Simulation summary

r2SCAN+rVV10 gives W2Nb3 in Fmmm (remark: doubtful: it includes the strain energy of another functional's geometry) a ΔHf of -0.01 eV per atom.
In experiments on unstrained InAs (sphalerite, F-43m), the band gap is 0.36 eV (at Γ). PBE0 predicts that zinc-blende InAs in #216 (strained +6.75% in shear between [001] and [110]) (remark: doubtful: the step to a band edge, which was taken from another method's bands, may not hold here) has a computed electronic band gap of 0.55 eV.
HSE06@PBE gives RbAgBi2O4 in C2 a computed minimum vertical band gap of 3.275 eV.
GGA-PBE predicts that cubic In4AsN3 in #215 (uniaxially strained by +2.25% along [111], zero transverse strain) has a lowest ω_opt(Γ) (< 0 if imaginary) of 82.79 1/cm.